First-principles data

Q: What does optB86b-vdW+SOC give for MnFe5Al4 intermetallic (P4/mmm, tetragonal)?
A: The magnetic moment is 0.4 μB per atom.

Task: estimate the DFT (PBEsol) result for hafnium iron germanide (HfFeGe) (P63/mmc, hexagonal).
Answer: magnetic moment 0.0 μB per atom

Task: estimate the r²SCAN+rVV10 result for TiIrCoPt intermetallic (F-43m, cubic).
Answer: magnetic moment 0.4 μB per atom

Task: estimate the DFT-LDA result for CsMnVF6 (P-31m).
Answer: magnetic moment 0.8 μB per atom

Task: estimate the vdW-DF-cx result for MoAu5 (P-62m).
Answer: magnetic moment 0.1 μB per atom

Task: estimate the HSE06 hybrid DFT result for magnesium manganese oxide (MgMnO3) (Cmcm, orthorhombic) (remark: not the ground state).
Answer: magnetic moment 0.6 μB per atom

Task: estimate the r2SCAN meta-GGA result for ReAu3Cu (C2/c) (-1% biaxial strain in the (100) plane).
Answer: magnetic moment 0.4 μB per atom

Q: What does HSE06 hybrid DFT give for MnCoNi14 intermetallic (Amm2, orthorhombic) (uniaxial ε_[010] = -3.6%, ε_⊥ = 0)?
A: The magnetic moment is 1.1 μB per atom.

Task: estimate the r2SCAN meta-GGA result for Ir2Co8NiRh intermetallic (C2, monoclinic).
Answer: magnetic moment 1.4 μB per atom

Q: What does DFT (PBEsol) give for BaCoBi2 intermetallic (Cmcm, orthorhombic) (alternating spin-up and spin-down (100) planes)?
A: The magnetic moment is 0.0 μB per atom.

Q: What does revTPSS give for La2MnAlSe6 (Fm-3m)?
A: The magnetic moment is 0.4 μB per atom.

Q: What does r²SCAN+rVV10 give for V4Nb2MoWS16 (Amm2, orthorhombic)?
A: The magnetic moment is 0.2 μB per atom.